[r2SCAN meta-GGA] orthorhombic nickel germanide (Ni3Ge) (space group Pmmn, orthorhombic), (211) surface plane, ISPIN = 1: surface energy = 1.92 J/m^2